Computed values

orthorhombic La3AlS6 [Cmc21] was studied in r2SCAN+rVV10 and r2SCAN, where its peak electromechanical coupling k² of the shear thickness mode equals 0.2 %, its largest thin-film piezoelectric coefficient e31,f equals 0.14 C/m² and its maximum harvesting FOM (e31,f)²/(ε_0ε_r) equals 0.18 GPa.
Within DFT-r2SCAN, cubic TaMnCoAl [F-43m] is found to have a peak electromechanical coupling k² of the shear thickness mode of 0.5 %, a largest thin-film piezoelectric coefficient e31,f of 0.63 C/m² and a maximum harvesting FOM (e31,f)²/(ε_0ε_r) of 0.83 GPa.
hexagonal Tb3FeGaS7 [P63] was studied in r2SCAN and HSE06, where its peak electromechanical coupling k² of the shear thickness mode equals 4.3 %, its largest thin-film piezoelectric coefficient e31,f equals 0.52 C/m² and its maximum harvesting FOM (e31,f)²/(ε_0ε_r) equals 1.9 GPa.
Within r2SCAN+U and HSE06, tetragonal MgNiPdF6 [P42nm] is found to have a peak electromechanical coupling k² of the shear thickness mode of 0.0 %, a largest thin-film piezoelectric coefficient e31,f of 0.03 C/m² and a maximum harvesting FOM (e31,f)²/(ε_0ε_r) of 0.01 GPa.
Within r2SCAN+rVV10 and r2SCAN, hexagonal W3MoSe8 [P-6m2] is found to have a peak electromechanical coupling k² of the shear thickness mode of 0.0 %, a largest thin-film piezoelectric coefficient e31,f of 0.05 C/m² and a maximum harvesting FOM (e31,f)²/(ε_0ε_r) of 0 GPa.
Within r2SCAN+rVV10 and r2SCAN, orthorhombic Mg3HgSe4 [Pmn21] is found to have a peak electromechanical coupling k² of the shear thickness mode of 4.2 %, a largest thin-film piezoelectric coefficient e31,f of 0.38 C/m² and a maximum harvesting FOM (e31,f)²/(ε_0ε_r) of 1.7 GPa.
Within DFT-r2SCAN, wurtzite GaAs [P63mc] is found to have a peak electromechanical coupling k² of the shear thickness mode of 0.3 %, a largest thin-film piezoelectric coefficient e31,f of 0.16 C/m² and a maximum harvesting FOM (e31,f)²/(ε_0ε_r) of 0.2 GPa.
Within r2SCAN+rVV10 and r2SCAN, tetragonal Cu4HfTe4 [I-42m] is found to have a peak electromechanical coupling k² of the shear thickness mode of 0.0 %, a largest thin-film piezoelectric coefficient e31,f of 0.03 C/m² and a maximum harvesting FOM (e31,f)²/(ε_0ε_r) of 0.01 GPa.
Within r2SCAN+rVV10 and r2SCAN, cubic MgCd3Te4 [P-43m] is found to have a peak electromechanical coupling k² of the shear thickness mode of 0.7 %, a largest thin-film piezoelectric coefficient e31,f of 0.12 C/m² and a maximum harvesting FOM (e31,f)²/(ε_0ε_r) of 0.2 GPa.
Within DFT-r2SCAN, orthorhombic RbNbB2O6 [Pmn21] is found to have a peak electromechanical coupling k² of the shear thickness mode of 0.8 %, a largest thin-film piezoelectric coefficient e31,f of 0.58 C/m² and a maximum harvesting FOM (e31,f)²/(ε_0ε_r) of 3.5 GPa.
Within r2SCAN and HSE06, monoclinic GdBiO3 [Cm] is found to have a peak electromechanical coupling k² of the shear thickness mode of 21.5 %, a largest thin-film piezoelectric coefficient e31,f of 1.04 C/m² and a maximum harvesting FOM (e31,f)²/(ε_0ε_r) of 6.5 GPa.
Within DFT-r2SCAN, α-Bi(SeO3)Cl is found to have a peak electromechanical coupling k² of the shear thickness mode of 2.8 %, a largest thin-film piezoelectric coefficient e31,f of 0.29 C/m² and a maximum harvesting FOM (e31,f)²/(ε_0ε_r) of 0.77 GPa.
chalcopyrite-type silver iron sulfide was studied in r2SCAN and HSE06, where its peak electromechanical coupling k² of the shear thickness mode equals 1.4 %, its largest thin-film piezoelectric coefficient e31,f equals 0.20 C/m² and its maximum harvesting FOM (e31,f)²/(ε_0ε_r) equals 0.41 GPa.
Within r2SCAN and HSE06, rhombohedral MgZn2IrO6 [R3] is found to have a peak electromechanical coupling k² of the shear thickness mode of 4.3 %, a largest thin-film piezoelectric coefficient e31,f of 1.14 C/m² and a maximum harvesting FOM (e31,f)²/(ε_0ε_r) of 7.2 GPa.
Within DFT-r2SCAN, La3Y5O12 [P1] is found to have a peak electromechanical coupling k² of the shear thickness mode of 0.2 %, a largest thin-film piezoelectric coefficient e31,f of 0.11 C/m² and a maximum harvesting FOM (e31,f)²/(ε_0ε_r) of 0.09 GPa.
rhombohedral GaCr3HfSe8 [R3m] was studied in r2SCAN and PBEsol+U, where its peak electromechanical coupling k² of the shear thickness mode equals 0.4 %, its largest thin-film piezoelectric coefficient e31,f equals 0.19 C/m² and its maximum harvesting FOM (e31,f)²/(ε_0ε_r) equals 0.28 GPa.
Cs3SbO3 [P213] was studied in r2SCAN+rVV10 and r2SCAN, where its peak electromechanical coupling k² of the shear thickness mode equals 0.3 %, its largest thin-film piezoelectric coefficient e31,f equals 0.05 C/m² and its maximum harvesting FOM (e31,f)²/(ε_0ε_r) equals 0.03 GPa.
SrCr2SnO6 [R3] was studied in r2SCAN+U and HSE06, where its peak electromechanical coupling k² of the shear thickness mode equals 5.0 %, its largest thin-film piezoelectric coefficient e31,f equals 0.85 C/m² and its maximum harvesting FOM (e31,f)²/(ε_0ε_r) equals 7.2 GPa.
Within r2SCAN+rVV10 and r2SCAN, hexagonal W2Se3S [P-6m2] is found to have a peak electromechanical coupling k² of the shear thickness mode of 0.0 %, a largest thin-film piezoelectric coefficient e31,f of 0.00 C/m² and a maximum harvesting FOM (e31,f)²/(ε_0ε_r) of 0 GPa.
tetragonal AgBiW2O8 (silver bismuth tungstate) [I-4] was studied in DFT-r2SCAN, where its peak electromechanical coupling k² of the shear thickness mode equals 2.6 %, its largest thin-film piezoelectric coefficient e31,f equals 0.87 C/m² and its maximum harvesting FOM (e31,f)²/(ε_0ε_r) equals 2.0 GPa.
Within r2SCAN+rVV10 and r2SCAN, monoclinic CdZn2Se3 [Cc] is found to have a peak electromechanical coupling k² of the shear thickness mode of 0.6 %, a largest thin-film piezoelectric coefficient e31,f of 0.14 C/m² and a maximum harvesting FOM (e31,f)²/(ε_0ε_r) of 0.2 GPa.
hexagonal SrAl12O19 (strontium hexaluminate) [P63mc] was studied in DFT-r2SCAN, where its peak electromechanical coupling k² of the shear thickness mode equals 1.8 %, its largest thin-film piezoelectric coefficient e31,f equals 0.41 C/m² and its maximum harvesting FOM (e31,f)²/(ε_0ε_r) equals 1.8 GPa.
rhombohedral SrLaPS [R3m] was studied in r2SCAN+rVV10 and r2SCAN, where its peak electromechanical coupling k² of the shear thickness mode equals 0.7 %, its largest thin-film piezoelectric coefficient e31,f equals 0.22 C/m² and its maximum harvesting FOM (e31,f)²/(ε_0ε_r) equals 0.31 GPa.
Within r2SCAN+rVV10 and r2SCAN, monoclinic Sn4Se3S [Pm] is found to have a peak electromechanical coupling k² of the shear thickness mode of 1.3 %, a largest thin-film piezoelectric coefficient e31,f of 0.24 C/m² and a maximum harvesting FOM (e31,f)²/(ε_0ε_r) of 0.24 GPa.
triclinic BaBS3 [P1] was studied in r2SCAN+rVV10 and r2SCAN, where its peak electromechanical coupling k² of the shear thickness mode equals 5.6 %, its largest thin-film piezoelectric coefficient e31,f equals 0.47 C/m² and its maximum harvesting FOM (e31,f)²/(ε_0ε_r) equals 2.7 GPa.
Al5O3N3 [Pmm2] was studied in DFT-r2SCAN, where its peak electromechanical coupling k² of the shear thickness mode equals 11.1 %, its largest thin-film piezoelectric coefficient e31,f equals 0.61 C/m² and its maximum harvesting FOM (e31,f)²/(ε_0ε_r) equals 6.8 GPa.
Sr7CaPt2O12 [R32] was studied in DFT-r2SCAN, where its peak electromechanical coupling k² of the shear thickness mode equals 0.0 %, its largest thin-film piezoelectric coefficient e31,f equals 0.04 C/m² and its maximum harvesting FOM (e31,f)²/(ε_0ε_r) equals 0.01 GPa.
Within r2SCAN+rVV10 and r2SCAN, Ag2In2SeS3 [C2] is found to have a peak electromechanical coupling k² of the shear thickness mode of 7.9 %, a largest thin-film piezoelectric coefficient e31,f of 0.46 C/m² and a maximum harvesting FOM (e31,f)²/(ε_0ε_r) of 2.3 GPa.
Within r2SCAN+rVV10 and r2SCAN, ZnInGaTeS3 [P1] is found to have a peak electromechanical coupling k² of the shear thickness mode of 2.6 %, a largest thin-film piezoelectric coefficient e31,f of 0.28 C/m² and a maximum harvesting FOM (e31,f)²/(ε_0ε_r) of 0.86 GPa.
rhombohedral Cu3TeS3F [R3m] was studied in DFT-r2SCAN, where its peak electromechanical coupling k² of the shear thickness mode equals 3.0 %, its largest thin-film piezoelectric coefficient e31,f equals 0.36 C/m² and its maximum harvesting FOM (e31,f)²/(ε_0ε_r) equals 0.89 GPa.
LiNbO3-type MgTiO3 [R3c] was studied in DFT-r2SCAN, where its peak electromechanical coupling k² of the shear thickness mode equals 27.2 %, its largest thin-film piezoelectric coefficient e31,f equals 2.28 C/m² and its maximum harvesting FOM (e31,f)²/(ε_0ε_r) equals 22.0 GPa.
tetragonal Er2Be2GeO7 [P-421m] was studied in DFT-r2SCAN, where its peak electromechanical coupling k² of the shear thickness mode equals 0.8 %, its largest thin-film piezoelectric coefficient e31,f equals 0.33 C/m² and its maximum harvesting FOM (e31,f)²/(ε_0ε_r) equals 0.95 GPa.